Calculated properties

formula & space group & functional & formation energy per atom [eV per atom] \\
\hline
TiMo2SiC4 & P3m1 & r2SCAN+SOC & 0.08 \\